With RPBE, we obtain for a non-defective Al–O bond near the interface of amorphous Al<sub>2</sub>O<sub>3</sub> on the SnO(001) surface (0.4 Å into the amorphous Al2O3 from interface 1, total charge 0, reaction: Al-O + H2O → Al-OH + H-O) (remark: one path at one site in one model; may include a change elsewhere in the stack; not checked against measurements) an activation energy of the forward reaction of 0.33 eV, a reverse barrier of 0.35 eV and a reaction energy, ΔE of -0.01 eV. With LC-ωPBE, we obtain for an O vacancy near the interface of SiO2 on the polar faces of 4H-SiC (3.5 Å into the amorphous SiO2 from interface 1, the Si face, (0001), of 4H-SiC against SiO2, total charge 0, reaction: Si-Si + a free H atom → Si• + H-Si, or a bridge of H) (remark: one path at one site in one model; the start is hardly a minimum; the reactants have a lower arrangement; not checked against measurements) an activation energy of the forward reaction of 0.01 eV. Calculations on an O vacancy near the interface of SiO<sub>2</sub> on Si<sub>0.75</sub>Ge<sub>0.25</sub>(001) strained to Si (5.7 Å into the amorphous SiO2 from interface 1, total charge 0, reaction: Si-Si + a free H atom → Si• + H-Si, or a bridge of H) with LC-ωPBE (remark: one path at one site in one model; may include a change elsewhere in the stack; not checked against measurements) yield an activation energy of the forward reaction of 0.05 eV, a reverse barrier of 2.26 eV and a reaction energy, ΔE of -2.21 eV. With HISS, we obtain for a Si dangling bond back-bonded to three Si atoms near the Al<sub>2</sub>O<sub>3</sub>/Si(001) interface (0.9 Å into the Si from interface 1, the upper (001) face of Si against Al2O3, total charge -1, reaction: Si-H + H in a bond of the channel → bare Si + H2) (remark: one path at one site in one model; the bonds that change differ from those named; the same calculation in HSE06 missed its lab check) an activation energy of the forward reaction of 2.32 eV. Calculations on V_O near the interfaces of SiO<sub>2</sub> on polar-terminated Al<sub>0.25</sub>Ga<sub>0.75</sub>N (1.1 Å into the amorphous SiO2 from interface 2, the N face, (000-1), of Al0.25Ga0.75N against SiO2, total charge 0, reaction: Si-Si + H2 → Si-H + H-Si) with hybrid DFT (HSE06) (remark: one path at one site in one model; not checked against measurements) yield an activation energy of the forward reaction of 2.49 eV, a reverse barrier of 1.84 eV and a reaction energy, ΔE of 0.65 eV. With hybrid DFT (HSE06), we obtain for V_O near the a-HfO<sub>2</sub>/a-SiO<sub>2</sub> interface, model 2 (0.3 Å into the amorphous HfO2 from interface 1, total charge 0, reaction: the O vacancy + H2 → 2 H on its cations) (remark: one path at one site in one model; the H2 is bound to the site; may include a change elsewhere in the stack; the start is hardly a minimum; not checked against measurements) an activation energy of the forward reaction of 0.03 eV and a reaction energy, ΔE of -1.31 eV. Calculations on a Si dangling bond (backed by two Si and one Ge, a centre of the Pb family) near the interface of SiO<sub>2</sub> layer on Si<sub>0.5</sub>Ge<sub>0.5</sub>(001) strained to match silicon in-plane (0.9 Å into the Si0.5Ge0.5 from interface 1, total charge 0, reaction: Si-H + H′2 → Si-H′ + HH′) with HISS (remark: one path at one site in one model; the same calculation in HSE06 missed its lab check) yield an activation energy of the forward reaction of 2.69 eV. Calculations on a Ga dangling bond (backed by two As and one O) near the interface of Al2O3 on cation-terminated In0.5Ga0.5As(001) (0.5 Å into the In0.5Ga0.5As from interface 1, the upper cation-terminated (001) face of In0.5Ga0.5As against Al2O3, total charge 0, reaction: among the atoms of Ga• + HCl, a step that breaks As-In, In-O, O-Al and Cl-H and forms In-O, In-Cl, Ga-H and Al-O) with LC-ωPBE (remark: one path at one site in one model; a more direct path may be much lower; the reactants have a lower arrangement; not checked against measurements) yield an activation energy of the forward reaction of 0.35 eV. Calculations on a near-interface Ga dangling bond with three N back-bonds at SiO<sub>2</sub> on both polar faces of GaN (0.7 Å into the GaN from interface 1, the Ga face, (0001), of GaN against SiO2, total charge 0, reaction: among the atoms of Ga-H + H2O, a step that breaks Ga-H and O-H and forms Ga-O, Ga-H and H-H) with DFT (r2SCAN) (remark: one path at one site in one model; a more direct path may be much lower; not checked against measurements) yield an activation energy of the forward reaction of 0.98 eV and a reverse barrier of 0.05 eV. With HISS, we obtain for a-La<sub>2</sub>O<sub>3</sub>/a-SiO<sub>2</sub> interface with a nearby oxygen vacancy (0.3 Å into the amorphous SiO2 from interface 1, total charge 0, reaction: the O vacancy + H2 → 2 H on its cations) (remark: one path at one site in one model; may include a change elsewhere in the stack; not checked against measurements) an activation energy of the forward reaction of 0.07 eV, a reverse barrier of 1.20 eV and a reaction energy, ΔE of -1.13 eV. With HISS, we obtain for a-La<sub>2</sub>O<sub>3</sub>/a-HfO<sub>2</sub> interface with a nearby oxygen vacancy (2.3 Å into the amorphous La2O3 from interface 1, total charge +1, reaction: H in the O vacancy → the vacancy + H on a nearby anion) (remark: one path at one site in one model; may include a change elsewhere in the stack; not checked against measurements) an activation energy of the forward reaction of 2.18 eV, a reverse barrier of 0.35 eV and a reaction energy, ΔE of 1.83 eV. With r2SCAN+rVV10, we obtain for a Si dangling bond (backed by three Si) near the interface of SiO2 on Si(001) (0.7 Å into the Si from interface 2, total charge 0, reaction: Si-H + H2O → Si-OH + H2) (remark: one path at one site in one model; not checked against measurements) an activation energy of the forward reaction of 1.65 eV, a reverse barrier of 1.83 eV and a reaction energy, ΔE of -0.18 eV. With RPBE, we obtain for a Si dangling bond back-bonded to three Si atoms near the HfSiO<sub>4</sub>/Si(001) interface (0.6 Å into the Si from interface 1, the upper (001) face of Si against HfSiO4, total charge 0, reaction: among the atoms of Si• + HCl, a step that breaks Cl-H and forms Si-H) (remark: one path at one site in one model; a more direct path may be much lower; not checked against measurements) an activation energy of the forward reaction of 0.02 eV. With RPBE, we obtain for a Ge dangling bond (backed by two Si and one Ge) near the interface of SiO2 on relaxed Si0.25Ge0.75(001) (0.9 Å into the Si0.25Ge0.75 from interface 1, total charge 0, reaction: Ge• + HF → Ge-F + H) (remark: one path at one site in one model; the released atom ends up bonded, not free; an end point may not be fully relaxed; not checked against measurements) an activation energy of the forward reaction of 1.13 eV. With HSE06+D3(BJ), we obtain for V_O near the a-SiO<sub>2</sub>/1L-MoS<sub>2</sub> interface (3.2 Å into the amorphous SiO2 from interface 1, total charge +1, reaction: Si-H-Si → Si-Si + H on a nearby anion) (remark: one path at one site in one model; not checked against measurements) an activation energy of the forward reaction of 2.22 eV. Calculations on GeO<sub>2</sub>/Ge(001) interface with a nearby oxygen vacancy (1.9 Å into the amorphous GeO2 from interface 1, total charge +1, reaction: Ge-H-Ge → Ge-Ge + H on a nearby anion) with HISS (remark: one path at one site in one model; not checked against measurements) yield an activation energy of the forward reaction of 1.72 eV. Calculations on an Si2N• center near the Si<sub>3</sub>N<sub>4</sub>/Si(001) interface (3.0 Å into the amorphous Si3N4 from interface 1, total charge 0, reaction: N-H → bare N + H on a nearby anion) with hybrid DFT (HSE06) (remark: one path at one site in one model; not checked against measurements) yield an activation energy of the forward reaction of 1.99 eV, a reverse barrier of 1.10 eV and a reaction energy, ΔE of 0.89 eV. Calculations on a trivalent silicon defect (neighbors: 2 Ge + 1 O) near the interface of Si-lattice-matched strained Si<sub>0.75</sub>Ge<sub>0.25</sub>(001) with a HfO<sub>2</sub>-on-SiO<sub>2</sub> dielectric (0.4 Å into the Si0.75Ge0.25 from interface 4, the lower (001) face of Si0.75Ge0.25 against SiO2, total charge 0, reaction: Si-F → bare Si + F in a nearby bond) with RPBE (remark: one path at one site in one model; the bonds that change differ from those named; not checked against measurements) yield an activation energy of the forward reaction of 2.35 eV, a reverse barrier of 0.39 eV and a reaction energy, ΔE of 1.96 eV. With HISS, we obtain for a regular O atom near the interface of Si<sub>4</sub>O<sub>5</sub>N<sub>2</sub> on Si(001) (0.5 Å into the amorphous Si4O5N2 from interface 2, total charge +1, reaction: H in a bond of the channel → H on the interface's O) (remark: one path at one site in one model; not checked against measurements) an activation energy of the forward reaction of 1.74 eV, a reverse barrier of 1.19 eV and a reaction energy, ΔE of 0.55 eV. With hybrid DFT (HSE06), we obtain for oxygen vacancy (V_O) in the vicinity of the HfO<sub>2</sub>/GaN(0001) interface (0.8 Å into the amorphous HfO2 from interface 1, the Ga face, (0001), of GaN against HfO2, total charge +2, reaction: H in the O vacancy + H on a nearby anion → the vacancy + H2) (remark: one path at one site in one model; may include a change elsewhere in the stack; the reactants have a lower arrangement; not checked against measurements) an activation energy of the forward reaction of 1.37 eV and a reaction energy, ΔE of 1.07 eV. With DFT (r2SCAN), we obtain for dangling bond on a silicon atom with two Si and one O nearest neighbors, in the vicinity of the HfO<sub>2</sub>/Si(001) interface (0.4 Å into the Si from interface 1, the upper (001) face of Si against HfO2, total charge 0, reaction: Si• + HCl → Si-Cl + H) (remark: one path at one site in one model; the released atom ends up bonded, not free; the start was held apart, and is no minimum; a doubtful saddle; no saddle lies above both ends; the climb out of an intermediate well exceeds this barrier; more than one step, with one saddle converged; not checked against measurements) an activation energy of the forward reaction of 0.00 eV. Calculations on a-ZrO<sub>2</sub>/a-Al<sub>2</sub>O<sub>3</sub> interface with a nearby oxygen vacancy (5.2 Å into the amorphous Al2O3 from interface 1, total charge +2, reaction: H in the O vacancy + H on a nearby anion → the vacancy + H2) with DFT (r2SCAN) (remark: one path at one site in one model; not checked against measurements) yield an activation energy of the forward reaction of 0.83 eV. With RPBE, we obtain for an As dangling bond (backed by two Ga) near the interface of Al2O3 on As-terminated GaAs(001) (0.7 Å into the GaAs from interface 1, the upper As-terminated (001) face of GaAs against Al2O3, total charge 0, reaction: among the atoms of As-H + H2O, a step that breaks As-H and O-H and forms As-As, Al-O and H-H) (remark: one path at one site in one model; a more direct path may be much lower; not checked against measurements) an activation energy of the forward reaction of 0.14 eV and a reverse barrier of 0.93 eV.